Ir₃Pt (P4/mmm), nickel atom occupying a platinum lattice site (Ni_Pt), 1 in 8
functional: optB88-vdW
remark: doubtful: it includes the strain energy of another functional's geometry
substitution energy: -0.04 eV

ZnAl₃ (C2/m), cadmium atom occupying a zinc lattice site (Cd_Zn), 1 in 9
functional: LDA
remark: doubtful: it includes the strain energy of another functional's geometry
substitution energy: 0.38 eV

GeS₂ (P4₂/nmc), carbon atom occupying a sulfur lattice site (C_S), 1 in 16
functional: r2SCAN+D3(BJ)
substitution energy: 4.62 eV

SnGeSi10 (P3m1), Mg substituting for Sn, 1 in 4
functional: r²SCAN
remark: doubtful
substitution energy: 0.88 eV

ZrAuGa (Pnma), Pb substituting for Ga, 1 in 8
functional: HSE06
remark: doubtful: it includes the strain energy of another functional's geometry
substitution energy: 1.60 eV

Ti3Al (P63/mmc), Ag substituting for Ti, 1 in 18
functional: MACE-MPA-0 (machine-learned potential)
substitution energy: 0.62 eV

La₄AuBr₅ (C2/m), tellurium atom occupying a bromine lattice site (Te_Br) (site 2 of 3), 1 in 15
functional: r²SCAN
substitution energy: 0.55 eV

V₄N₃ (I4/mmm), titanium atom occupying a vanadium lattice site (Ti_V) (5-fold site), 1 in 20
functional: LDA
remark: doubtful: it includes the strain energy of another functional's geometry
substitution energy: -1.26 eV

VPd5As (P4/mmm), P substituting for As, 1 in 4
functional: MACE-MPA-0 (machine-learned potential)
substitution energy: -0.43 eV

LiAlSi (F4̄3m), arsenic atom occupying a silicon lattice site (As_Si), 1 in 16
functional: N12
substitution energy: -0.24 eV

Hf5Si3 (P63/mcm), In substituting for Si, 1 in 12
functional: mBEEF
remark: doubtful: it includes the strain energy of another functional's geometry
substitution energy: 1.73 eV

h-YInO₃, iron atom occupying an indium lattice site (Fe_In), 1 in 6
functional: PBEsol
substitution energy: 1.04 eV

LaRhNiSnSb (Cmme), indium atom occupying an antimony lattice site (In_Sb), 1 in 6
functional: PBEsol
substitution energy: 1.12 eV

palmierite-type Ba₃Nb₂O₈, hafnium atom occupying a barium lattice site (Hf_Ba) (4-fold site), 1 in 6
functional: vdW-DF
remark: doubtful: it includes the strain energy of another functional's geometry
substitution energy: 5.02 eV

LaFAt₂ (R3m), tellurium atom occupying an astatine lattice site (Te_At) (site 1 of 2), 1 in 14
functional: rVV10
substitution energy: 1.83 eV

TiNi₃Si₈ (C2/m), aluminum atom occupying a silicon lattice site (Al_Si) (site 2 of 4), 1 in 24
functional: PET-MAD-S 1.6 (machine-learned potential)
substitution energy: -0.67 eV

SrZrO₃ (Pnma), bismuth atom occupying a zirconium lattice site (Bi_Zr), 1 in 8
functional: r²SCAN
substitution energy: 8.76 eV

LaRu₄B₄ (P4₂/n), cerium atom occupying a lanthanum lattice site (Ce_La), 1 in 4
functional: r²SCAN
substitution energy: -0.18 eV

Ta₃WS₇Se (Cm), antimony atom occupying a sulfur lattice site (Sb_S) (site 2 of 7), 1 in 21
functional: PET-MAD-S 1.6 (machine-learned potential)
remark: doubtful: it includes the strain energy of another functional's geometry
substitution energy: 2.63 eV

NbTi₂Si₂C₅ (P3m1), nitrogen atom occupying a carbon lattice site (N_C) (next to 3 Si and 1 Ti), 1 in 15
functional: PBEsol
substitution energy: -1.50 eV

Hf₃Ta₄NbC₈ (P2/m), bismuth atom occupying a tantalum lattice site (Bi_Ta) (site 1 of 3), 1 in 8
functional: r²SCAN
substitution energy: 7.89 eV

Fe₂CoGe (F4̄3m), manganese atom occupying a cobalt lattice site (Mn_Co), 1 in 8
functional: SevenNet-0 (machine-learned potential)
substitution energy: 0.03 eV

Al₆C₃N₂ (R3̄m), gallium atom occupying an aluminum lattice site (Ga_Al) (next to 3 C), 1 in 24
functional: r2SCAN+rVV10
substitution energy: 1.26 eV

Mg₄ZrNb₃N₈ (R3̄m), tungsten atom occupying a niobium lattice site (W_Nb), 1 in 6
functional: r²SCAN
substitution energy: 2.03 eV

ordered Ga₀.₈₇₅Al₀.₁₂₅P₀.₃₇₅As₀.₆₂₅ (Cm), sulfur atom occupying a phosphorus lattice site (S_P) (site 3 of 3), 1 in 6
functional: HSE06
remark: doubtful: it includes the strain energy of another functional's geometry
substitution energy: 0.77 eV

TaSn₃SSe₇ (P3m1), niobium atom occupying a tantalum lattice site (Nb_Ta), 1 in 4
functional: optB88-vdW
remark: doubtful: it includes the strain energy of another functional's geometry
substitution energy: -0.16 eV

karrooite (MgTi₂O₅), iridium atom occupying a magnesium lattice site (Ir_Mg), 1 in 6
functional: LDA
remark: doubtful: it includes the strain energy of another functional's geometry
substitution energy: 7.92 eV

GeSbTe3, Pb substituting for Sb in a sheet, 1 in 8
functional: vdW-DF-cx
remark: doubtful: it includes the strain energy of another functional's geometry
substitution energy: 0.09 eV

Ag₂ZnSnS₄ (I4̄2m), niobium atom occupying a silver lattice site (Nb_Ag), 1 in 10
functional: HSE06
remark: doubtful
substitution energy: 1.35 eV

LaY₂AlO₆ (Pmn2₁), lutetium atom occupying a lanthanum lattice site (Lu_La), 1 in 4
functional: PET-OMat-S (machine-learned potential)
substitution energy: -0.70 eV

YRhGa (Pnma), In substituting for Ga, 1 in 8
functional: r2SCAN+SOC
remark: doubtful: it includes the strain energy of another functional's geometry
substitution energy: 0.45 eV

LiLa2FeO6 (R-3), Se substituting for Fe, 1 in 4
functional: N12
remark: not the ground state
substitution energy: 0.33 eV